Si, Li interstitial (Li_i), T_d configuration in charge state +1
functional: PBEsol at r2SCAN's lattice
Li–Si separation averaged over 4 neighbours of the defect's lithium atom (64-site supercell, single-k-point sampling): 2.443 Å